Relaxed structures from a DFT study of Al(N(CH3)2) adsorbed on Al/Rh-terminated RhAl(110) precovered with 11.9 Al per nm²

They can include metastable forms and reference structures, such as a clean host or a free molecule. Learned potentials proposed many of the starting structures, and made any amorphous part.

A slab (Al45C2H6NRh32), relaxed in rev-vdW-DF2 with the first 32 atoms held:
86
Lattice="10.3569 0 0 -3.4523 9.7646 0 0 0 27.5" pbc="T T F"
Rh 0.863 1.221 6
Al 3.452 1.221 6
Rh 6.042 1.221 6
Al 8.631 1.221 6
Al 0 3.662 6
Rh 2.589 3.662 6
Al 5.178 3.662 6
Rh 7.768 3.662 6
Rh -0.863 6.103 6
Al 1.726 6.103 6
Rh 4.315 6.103 6
Al 6.905 6.103 6
Al -1.726 8.544 6
Rh 0.863 8.544 6
Al 3.452 8.544 6
Rh 6.042 8.544 6
Al 0 0 8.114
Rh 2.589 0 8.114
Al 5.178 0 8.114
Rh 7.768 0 8.114
Rh -0.863 2.441 8.114
Al 1.726 2.441 8.114
Rh 4.315 2.441 8.114
Al 6.905 2.441 8.114
Al -1.726 4.882 8.114
Rh 0.863 4.882 8.114
Al 3.452 4.882 8.114
Rh 6.042 4.882 8.114
Rh -2.589 7.324 8.114
Al 0 7.324 8.114
Rh 2.589 7.324 8.114
Al 5.179 7.324 8.114
Rh 0.876 1.212 10.21
Rh 6.043 1.222 10.24
Al 8.62 1.211 10.242
Rh 2.61 3.646 10.22
Al 5.173 3.649 10.242
Al 0.012 3.66 10.205
Rh 7.77 3.665 10.203
Rh -0.864 6.101 10.189
Al 1.732 6.105 10.213
Rh 4.303 6.113 10.21
Al 6.899 6.113 10.205
Rh 0.861 8.541 10.216
Al -1.726 8.55 10.213
Rh 6.02 8.559 10.22
Al 3.462 1.22 10.263
Al 3.448 8.553 10.264
Rh -0.831 2.444 12.295
Rh 0.894 4.878 12.282
Rh 6.033 4.913 12.295
Rh 7.753 7.351 12.282
Al 0.002 0.021 12.398
Rh 7.75 0.014 12.437
Al 1.742 2.41 12.393
Rh 4.334 2.429 12.437
Al 6.942 2.494 12.378
Al -1.711 4.904 12.366
Al 3.471 4.891 12.398
Al -0.029 7.283 12.362
Rh 2.554 7.306 12.379
Al 5.144 7.328 12.393
Rh -0.867 9.726 12.379
Al 1.7 9.728 12.373
Al -0.002 3.698 14.356
Al 6.94 6.113 14.356
Al 3.321 1.04 14.537
Al 8.801 1.407 14.499
Al 5.298 3.884 14.499
Al 1.612 6.083 14.495
Al -1.707 8.43 14.495
Al 3.326 8.36 14.537
Al 6.051 1.234 14.801
Al 2.692 3.589 14.985
Al 5.938 8.617 14.985
Al 7.878 3.818 15.587
Al -0.939 5.995 15.562
N -1.722 4.888 17.123
H -0.004 3.66 17.356
H 6.906 6.1 17.357
C -0.726 4.209 17.978
C 7.663 5.6 17.979
H -0.172 4.942 18.59
H -2.187 6.365 18.593
H -1.219 3.493 18.659
H 7.15 4.896 18.657

A slab (Al45C2H6NRh32), relaxed in rev-vdW-DF2 with the first 32 atoms held:
86
Lattice="10.3569 0 0 -3.4523 9.7646 0 0 0 27.5" pbc="T T F"
Rh 0.863 1.221 6
Al 3.452 1.221 6
Rh 6.042 1.221 6
Al 8.631 1.221 6
Al 0 3.662 6
Rh 2.589 3.662 6
Al 5.178 3.662 6
Rh 7.768 3.662 6
Rh -0.863 6.103 6
Al 1.726 6.103 6
Rh 4.315 6.103 6
Al 6.905 6.103 6
Al -1.726 8.544 6
Rh 0.863 8.544 6
Al 3.452 8.544 6
Rh 6.042 8.544 6
Al 0 0 8.114
Rh 2.589 0 8.114
Al 5.178 0 8.114
Rh 7.768 0 8.114
Rh -0.863 2.441 8.114
Al 1.726 2.441 8.114
Rh 4.315 2.441 8.114
Al 6.905 2.441 8.114
Al -1.726 4.882 8.114
Rh 0.863 4.882 8.114
Al 3.452 4.882 8.114
Rh 6.042 4.882 8.114
Rh -2.589 7.324 8.114
Al 0 7.324 8.114
Rh 2.589 7.324 8.114
Al 5.179 7.324 8.114
Rh 0.86 1.216 10.2
Al 3.457 1.218 10.222
Rh 6.03 1.237 10.22
Al 8.615 1.22 10.217
Al 0.003 3.664 10.248
Rh 2.59 3.663 10.216
Rh -0.854 6.092 10.225
Al 1.719 6.079 10.231
Rh 4.347 6.081 10.224
Al -1.711 8.55 10.207
Rh 0.866 8.543 10.199
Al 3.457 8.561 10.203
Rh 6.039 8.551 10.19
Al 5.185 3.668 10.274
Rh 7.74 3.679 10.25
Al 6.906 6.093 10.255
Rh 7.751 0.011 12.329
Al 1.677 2.368 12.33
Rh 4.278 2.445 12.342
Rh 9.464 2.399 12.324
Rh 2.599 7.336 12.251
Rh -2.583 7.369 12.277
Al 5.203 7.358 12.316
Rh -0.832 9.752 12.338
Al 0.014 -0.001 12.372
Al 6.893 2.445 12.419
Rh 0.898 4.838 12.424
Al -1.684 4.859 12.373
Al 3.475 4.899 12.36
Al 0.047 7.298 12.383
Al 1.724 9.743 12.407
Rh 6.027 4.912 12.651
Al 7.41 6.141 14.42
Al 3.518 8.41 14.409
Al 3.409 1.097 14.528
Al 8.668 1.175 14.49
Al -0.217 3.435 14.519
Al 2.057 6.22 14.467
Al -1.503 8.532 14.469
Al 5.208 3.348 14.553
Al 2.395 3.588 14.661
Al 4.776 5.994 14.945
Al 6.213 8.468 14.969
Al 6.063 0.942 15.093
Al -0.414 6.005 15.056
H 7.312 4.367 16.171
N 5.164 4.493 16.236
C 6.487 4.387 16.902
H 3.139 4.48 16.932
C 4.155 4.269 17.297
H 6.543 3.444 17.473
H 6.652 5.234 17.59
H 4.19 3.228 17.66
H 4.355 4.948 18.144

A slab (Al45C2H6NRh32), relaxed in rev-vdW-DF2 with the first 32 atoms held:
86
Lattice="10.3569 0 0 -3.4523 9.7646 0 0 0 27.5" pbc="T T F"
Rh 0.863 1.221 6
Al 3.452 1.221 6
Rh 6.042 1.221 6
Al 8.631 1.221 6
Al 0 3.662 6
Rh 2.589 3.662 6
Al 5.178 3.662 6
Rh 7.768 3.662 6
Rh -0.863 6.103 6
Al 1.726 6.103 6
Rh 4.315 6.103 6
Al 6.905 6.103 6
Al -1.726 8.544 6
Rh 0.863 8.544 6
Al 3.452 8.544 6
Rh 6.042 8.544 6
Al 0 0 8.114
Rh 2.589 0 8.114
Al 5.178 0 8.114
Rh 7.768 0 8.114
Rh -0.863 2.441 8.114
Al 1.726 2.441 8.114
Rh 4.315 2.441 8.114
Al 6.905 2.441 8.114
Al -1.726 4.882 8.114
Rh 0.863 4.882 8.114
Al 3.452 4.882 8.114
Rh 6.042 4.882 8.114
Rh -2.589 7.324 8.114
Al 0 7.324 8.114
Rh 2.589 7.324 8.114
Al 5.179 7.324 8.114
Rh 0.863 1.221 10.2
Al 3.462 1.229 10.223
Rh 6.042 1.221 10.229
Al 8.621 1.213 10.223
Al 0.004 3.674 10.223
Rh 2.588 3.659 10.22
Al 5.173 3.659 10.236
Rh 7.757 3.669 10.202
Rh -0.863 6.103 10.229
Al 1.725 6.097 10.236
Rh 4.315 6.103 10.211
Al 6.906 6.109 10.236
Al -1.731 8.532 10.223
Rh 0.874 8.537 10.202
Al 3.457 8.547 10.236
Rh 6.043 8.546 10.22
Rh 9.469 2.459 12.281
Rh 6.036 4.887 12.346
Rh 2.595 7.319 12.346
Rh -0.839 9.747 12.281
Al 0.021 0.03 12.374
Al 1.705 2.411 12.374
Rh 4.309 2.449 12.373
Al 6.905 2.457 12.392
Rh 0.873 4.878 12.372
Al 3.462 4.896 12.378
Al 8.616 4.877 12.392
Al 0.015 7.329 12.392
Al 5.169 7.31 12.377
Rh 7.758 7.328 12.372
Al 1.725 9.749 12.392
Rh 4.322 9.757 12.372
Al 3.398 1.089 14.444
Al 8.683 1.351 14.444
Al -0.105 3.568 14.445
Al -1.62 8.636 14.444
Al 5.252 3.747 14.501
Al 6.851 6.006 14.501
Al 1.781 6.2 14.501
Al 3.378 8.46 14.501
Al 2.57 3.634 14.898
Al 6.061 8.572 14.899
Al 6.04 1.221 14.991
Al -0.862 6.102 14.994
Al 0.86 1.217 15.711
N 0.861 1.215 17.519
H 2.586 0.011 17.683
H 9.494 2.42 17.685
C 1.853 0.527 18.323
C -0.128 1.906 18.324
H 2.409 1.231 18.974
H 9.675 1.204 18.98
H 0.34 2.667 18.98
H -2.066 9.532 18.983

A slab (Al45C2H6NRh32), relaxed in rev-vdW-DF2 with the first 32 atoms held:
86
Lattice="10.3569 0 0 -3.4523 9.7646 0 0 0 27.5" pbc="T T F"
Rh 0.863 1.221 6
Al 3.452 1.221 6
Rh 6.042 1.221 6
Al 8.631 1.221 6
Al 0 3.662 6
Rh 2.589 3.662 6
Al 5.178 3.662 6
Rh 7.768 3.662 6
Rh -0.863 6.103 6
Al 1.726 6.103 6
Rh 4.315 6.103 6
Al 6.905 6.103 6
Al -1.726 8.544 6
Rh 0.863 8.544 6
Al 3.452 8.544 6
Rh 6.042 8.544 6
Al 0 0 8.114
Rh 2.589 0 8.114
Al 5.178 0 8.114
Rh 7.768 0 8.114
Rh -0.863 2.441 8.114
Al 1.726 2.441 8.114
Rh 4.315 2.441 8.114
Al 6.905 2.441 8.114
Al -1.726 4.882 8.114
Rh 0.863 4.882 8.114
Al 3.452 4.882 8.114
Rh 6.042 4.882 8.114
Rh -2.589 7.324 8.114
Al 0 7.324 8.114
Rh 2.589 7.324 8.114
Al 5.179 7.324 8.114
Rh 0.874 1.213 10.202
Al 3.457 1.224 10.236
Rh 6.043 1.223 10.22
Al 8.626 1.209 10.223
Al 0.01 3.67 10.223
Rh 2.589 3.662 10.229
Al 5.169 3.654 10.223
Rh 7.768 3.662 10.2
Rh -0.864 6.101 10.221
Al 1.721 6.1 10.236
Rh 4.305 6.11 10.202
Al 6.909 6.115 10.223
Al -1.727 8.538 10.236
Rh 0.863 8.544 10.211
Al 3.453 8.55 10.236
Rh 6.042 8.544 10.229
Rh -0.839 2.423 12.281
Rh 6.017 4.9 12.281
Rh 2.583 7.328 12.346
Rh -0.857 9.76 12.346
Al 0.015 0.005 12.392
Rh 7.758 0.004 12.371
Al 1.725 2.425 12.392
Rh 4.322 2.433 12.372
Al 6.926 2.471 12.374
Rh 0.856 4.89 12.373
Al 3.453 4.898 12.392
Al 8.609 4.852 12.374
Rh -2.58 7.319 12.372
Al 0.01 7.337 12.378
Al 5.164 7.318 12.392
Al 1.716 9.751 12.378
Al 8.736 1.312 14.444
Al -0.054 3.53 14.445
Al 5.23 3.792 14.444
Al 6.799 6.008 14.445
Al 3.379 1.137 14.501
Al 1.8 6.188 14.501
Al 3.398 8.448 14.501
Al -1.67 8.641 14.501
Al 6.061 1.248 14.899
Al -0.882 6.075 14.898
Al 2.588 3.662 14.991
Al 6.043 8.542 14.992
Al 7.765 3.657 15.712
N 7.76 3.646 17.52
H -0.866 2.45 17.683
H 6.028 4.839 17.688
C 8.752 2.956 18.323
C 6.764 4.326 18.326
H 8.286 2.188 18.973
H 6.214 3.617 18.976
H -1.057 3.657 18.984
H 7.226 5.087 18.987

A slab (Al45C2H6NRh32), relaxed in rev-vdW-DF2 with the first 32 atoms held:
86
Lattice="10.3569 0 0 -3.4523 9.7646 0 0 0 27.5" pbc="T T F"
Rh 0.863 1.221 6
Al 3.452 1.221 6
Rh 6.042 1.221 6
Al 8.631 1.221 6
Al 0 3.662 6
Rh 2.589 3.662 6
Al 5.178 3.662 6
Rh 7.768 3.662 6
Rh -0.863 6.103 6
Al 1.726 6.103 6
Rh 4.315 6.103 6
Al 6.905 6.103 6
Al -1.726 8.544 6
Rh 0.863 8.544 6
Al 3.452 8.544 6
Rh 6.042 8.544 6
Al 0 0 8.114
Rh 2.589 0 8.114
Al 5.178 0 8.114
Rh 7.768 0 8.114
Rh -0.863 2.441 8.114
Al 1.726 2.441 8.114
Rh 4.315 2.441 8.114
Al 6.905 2.441 8.114
Al -1.726 4.882 8.114
Rh 0.863 4.882 8.114
Al 3.452 4.882 8.114
Rh 6.042 4.882 8.114
Rh -2.589 7.324 8.114
Al 0 7.324 8.114
Rh 2.589 7.324 8.114
Al 5.179 7.324 8.114
Rh 0.863 1.221 10.2
Al 3.462 1.229 10.223
Rh 6.042 1.22 10.229
Al 8.621 1.213 10.223
Al 0.004 3.674 10.223
Rh 2.588 3.66 10.22
Al 5.174 3.659 10.236
Rh 7.757 3.67 10.202
Rh -0.863 6.103 10.229
Al 1.725 6.097 10.236
Rh 4.315 6.103 10.211
Al 6.906 6.109 10.236
Al -1.73 8.532 10.223
Rh 0.874 8.537 10.202
Al 3.458 8.547 10.236
Rh 6.043 8.546 10.22
Rh 9.47 2.459 12.281
Rh 6.036 4.887 12.346
Rh 2.596 7.319 12.346
Rh -0.838 9.747 12.281
Al 0.022 0.03 12.374
Al 1.705 2.411 12.374
Rh 4.309 2.449 12.371
Al 6.906 2.457 12.392
Rh 0.873 4.879 12.372
Al 3.462 4.896 12.378
Al 8.616 4.877 12.392
Al 0.015 7.329 12.392
Al 5.169 7.31 12.377
Rh 7.758 7.328 12.373
Al 1.726 9.749 12.392
Rh 4.323 9.757 12.373
Al 3.401 1.091 14.444
Al 8.685 1.352 14.445
Al -0.105 3.569 14.444
Al -1.619 8.638 14.445
Al 5.252 3.745 14.5
Al 6.85 6.005 14.501
Al 1.782 6.2 14.501
Al 3.379 8.459 14.501
Al 2.57 3.634 14.899
Al 6.062 8.572 14.898
Al 6.043 1.22 14.991
Al -0.863 6.103 14.991
Al 0.864 1.22 15.713
N 0.879 1.234 17.521
H 2.596 0.018 17.683
H -0.831 2.459 17.692
C 1.876 0.55 18.323
C -0.089 1.951 18.328
H 2.446 1.26 18.956
H 9.719 1.268 19.008
H 0.398 2.721 18.96
H -2.041 9.571 19.001

A slab (Al44Rh32), relaxed in rev-vdW-DF2 with the first 32 atoms held:
76
Lattice="10.3569 0 0 -3.4523 9.7646 0 0 0 27.5" pbc="T T F"
Rh 0.863 1.221 6
Al 3.452 1.221 6
Rh 6.042 1.221 6
Al 8.631 1.221 6
Al 0 3.662 6
Rh 2.589 3.662 6
Al 5.178 3.662 6
Rh 7.768 3.662 6
Rh -0.863 6.103 6
Al 1.726 6.103 6
Rh 4.315 6.103 6
Al 6.905 6.103 6
Al -1.726 8.544 6
Rh 0.863 8.544 6
Al 3.452 8.544 6
Rh 6.042 8.544 6
Al 0 0 8.114
Rh 2.589 0 8.114
Al 5.178 0 8.114
Rh 7.768 0 8.114
Rh -0.863 2.441 8.114
Al 1.726 2.441 8.114
Rh 4.315 2.441 8.114
Al 6.905 2.441 8.114
Al -1.726 4.882 8.114
Rh 0.863 4.882 8.114
Al 3.452 4.882 8.114
Rh 6.042 4.882 8.114
Rh -2.589 7.324 8.114
Al 0 7.324 8.114
Rh 2.589 7.324 8.114
Al 5.179 7.324 8.114
Rh 0.863 1.221 10.214
Al 3.456 1.225 10.225
Rh 6.042 1.221 10.218
Al 8.628 1.216 10.225
Al 0.004 3.666 10.225
Rh 2.59 3.662 10.219
Al 5.176 3.657 10.225
Rh 7.768 3.662 10.214
Rh -0.863 6.103 10.219
Al 1.723 6.098 10.225
Rh 4.315 6.103 10.214
Al 6.908 6.108 10.225
Al -1.729 8.54 10.225
Rh 0.863 8.544 10.214
Al 3.455 8.549 10.225
Rh 6.041 8.544 10.219
Rh 2.589 0 12.32
Rh 7.767 0 12.336
Rh -0.863 2.441 12.32
Rh 4.316 2.441 12.336
Rh 0.864 4.882 12.337
Rh 6.042 4.882 12.32
Rh -2.59 7.324 12.337
Rh 2.589 7.324 12.32
Al 0.006 0.009 12.399
Al 1.721 2.433 12.399
Al 6.91 2.45 12.399
Al 3.458 4.891 12.399
Al 8.625 4.875 12.4
Al 0.006 7.332 12.4
Al 5.173 7.315 12.399
Al 1.72 9.757 12.399
Al 3.388 1.13 14.467
Al 8.695 1.311 14.468
Al -0.066 3.57 14.468
Al 5.242 3.753 14.467
Al 6.84 6.01 14.468
Al 1.791 6.196 14.468
Al 3.389 8.453 14.467
Al -1.66 8.636 14.468
Al 6.042 1.221 14.934
Al 2.588 3.663 14.933
Al -0.863 6.103 14.934
Al 6.043 8.543 14.933
